MoCu3 in Pm-3m, #221 / AM05 (remark: not the ground state) / density of states within about 0.2 eV of the Fermi level 1.879 states/eV per atom / mean Fermi velocity 1.673 10⁵ m/s / spin polarisation near the Fermi level -35.52 % / largest spin moment on one atom 0.722 μB
B4N2AsP in Pm, #6, external pressure of 3 GPa / mTASK / density of states within about 0.2 eV of the Fermi level 0.012 states/eV per atom
TiNbWAl in P4mm, #99 / revTPSS / density of states within about 0.2 eV of the Fermi level 0.568 states/eV per atom / mean Fermi velocity 2.760 10⁵ m/s
ZrTiGeSi3 in C2 / DFT-PBEsol / density of states within about 0.2 eV of the Fermi level 0.348 states/eV per atom / shear modulus (Hill average) 100.8 GPa / Young's modulus (Hill average) 243.5 GPa / Drude plasma energy (mean over directions) 5.190 eV / resistivity times mean free path, ρλ (mean over directions) 12.76 10⁻¹⁶ Ω m² / Poisson's ratio (Hill average) 0.208
Ti4WRu3 in P4/mmm, #123 / r²SCAN+rVV10 / density of states within about 0.2 eV of the Fermi level 0.493 states/eV per atom
zinc-blende Sn0.5Ge0.5, +3% (001) biaxial strain / DFT-r2SCAN / density of states within about 0.2 eV of the Fermi level 0.030 states/eV per atom / energy relative to the unstrained cell 14.29 meV/atom / mean in-plane stress, positive in tension 2.525 GPa
HfInTe2 in R-3m, #166 / DFT (LDA) / density of states within about 0.2 eV of the Fermi level 0.588 states/eV per atom / mean Fermi velocity 5.193 10⁵ m/s
TiVSi in P4/nmm, #129, +2% [100] uniaxial strain, lateral dimensions fixed / AM05 / density of states within about 0.2 eV of the Fermi level 0.540 states/eV per atom / energy relative to the unstrained cell 3.142 meV/atom / uniaxial stress, positive in tension 3.648 GPa
Y2PtTe in R-3m, #166 / DFT-HSE06 / density of states within about 0.2 eV of the Fermi level 0.460 states/eV per atom / mean Fermi velocity 4.021 10⁵ m/s
PdNi2Ga in P4/mmm, #123, -0.8% (110) biaxial strain / HSEsol / density of states within about 0.2 eV of the Fermi level 0.228 states/eV per atom / spin polarisation near the Fermi level -11.08 % / largest spin moment on one atom 0.682 μB / energy relative to the unstrained cell -2.391 meV/atom / mean in-plane stress, positive in tension -2.198 GPa
TaW2Cr in Imm2, #44 / DFT-PBEsol / density of states within about 0.2 eV of the Fermi level 0.429 states/eV per atom / mean Fermi velocity 6.666 10⁵ m/s / shear modulus (Hill average) 120.8 GPa / Young's modulus (Hill average) 316.2 GPa / Poisson's ratio (Hill average) 0.309 / longitudinal speed of sound in a polycrystal 5.142 km/s
Ca2Mg3Pd2 in C2/m, #12, +1% (001) biaxial strain / DFT-PBEsol / density of states within about 0.2 eV of the Fermi level 0.510 states/eV per atom / energy relative to the unstrained cell 1.054 meV/atom / mean in-plane stress, positive in tension 0.713 GPa
Sc4AsSe3 in Cmmm, #65, +1% (001) biaxial strain / DFT (LDA) / density of states within about 0.2 eV of the Fermi level 0.506 states/eV per atom
BaCaMg in I4mm, #107, keeping the BaCaZn lattice / PBEsol+SOC / density of states within about 0.2 eV of the Fermi level 1.095 states/eV per atom / mean Fermi velocity 3.160 10⁵ m/s
D022 VNi3 in I4/mmm, #139, +1.5% (001) biaxial strain / r²SCAN+rVV10 / density of states within about 0.2 eV of the Fermi level 0.606 states/eV per atom / mean Fermi velocity 2.893 10⁵ m/s / energy relative to the unstrained cell 4.788 meV/atom / mean in-plane stress, positive in tension 4.652 GPa
Ag2Al in Fm-3m, #225 / DFT-PBEsol / density of states within about 0.2 eV of the Fermi level 0.387 states/eV per atom / mean Fermi velocity 11.96 10⁵ m/s / shear modulus (Hill average) 11.66 GPa / Young's modulus (Hill average) 33.49 GPa / elastic constant C11 97.89 GPa / elastic constant C12 81.29 GPa
YScPtPd in F-43m, #216 / optB86b-vdW / density of states within about 0.2 eV of the Fermi level 0.634 states/eV per atom / mean Fermi velocity 5.812 10⁵ m/s
Hf2Te in I4/mmm, #139, keeping the Ti2Te lattice / AM05 / density of states within about 0.2 eV of the Fermi level 0.647 states/eV per atom / mean Fermi velocity 5.586 10⁵ m/s
La2InGe in P4/mmm, #123 / DFT-r2SCAN / density of states within about 0.2 eV of the Fermi level 0.637 states/eV per atom / mean Fermi velocity 4.073 10⁵ m/s / Drude plasma energy (mean over directions) 3.838 eV / Drude plasma energy (in the basal plane) 3.732 eV / Drude plasma energy (along c) 4.042 eV / resistivity times mean free path, ρλ (mean over directions) 18.28 10⁻¹⁶ Ω m²
Ag in Fm-3m, -2% uniaxial strain along [110] / DFT-HSE06 / density of states within about 0.2 eV of the Fermi level 0.232 states/eV per atom / mean Fermi velocity 16.26 10⁵ m/s
TaGa2Al in I4/mmm, #139 / DFT (LDA) / density of states within about 0.2 eV of the Fermi level 0.198 states/eV per atom / mean Fermi velocity 3.465 10⁵ m/s
TaCuAl in P-62m, #189, keeping the TaIrAl lattice / vdW-DF-cx / density of states within about 0.2 eV of the Fermi level 0.760 states/eV per atom
NiCu in Pmma, #51, keeping the PtCu lattice / r²SCAN+rVV10 / density of states within about 0.2 eV of the Fermi level 0.961 states/eV per atom / mean Fermi velocity 2.875 10⁵ m/s / spin polarisation near the Fermi level -65.07 % / largest spin moment on one atom 0.652 μB
Hf2PdNi3Al2 in P-4m2, #115 / r²SCAN-L / density of states within about 0.2 eV of the Fermi level 0.671 states/eV per atom